HSE06-D3(BJ)//r²SCAN+rVV10 with a ωB97M-V cluster correction gives the etch step (*Si)3SiCl + H2O(g) → (*Si)2SiCl(OH) + *SiH (H2O breaking the Si-Si back bond) on slab of Si(111) whose top-layer atoms are each capped with one H (periodic slab with a lateral area of 1.15 nm²) (remark: not checked against measurements) a pre-reaction adsorption energy (negative = favorable) of -0.15 eV and an E_rxn (product minus isolated reactants) of 0.03 eV.

HSE06-D3(BJ)//r²SCAN+rVV10 with a ωB97M-V cluster correction predicts that the etch step (*O)3GeF + HCl(g) → (*O)2GeClF + *OH (HCl breaking the Ge-O back bond; Ge in place of the reacting Si atom) on (101) surface of α-cristobalite SiO2 with a single-silanol density of 4.9 nm⁻² (periodic slab with a lateral area of 1.63 nm²) (remark: not checked against measurements) has a pre-reaction adsorption energy (negative = favorable) of -0.29 eV and an E_rxn (product minus isolated reactants) of 0.05 eV.